Computed values

[DFT-r2SCAN] monoclinic Pt₂AuAl₄ [C2/m]: enthalpy of formation = -0.8 eV per atom
[DFT-r2SCAN] ZrNiRuIn [F-43m]: enthalpy of formation = -0.4 eV per atom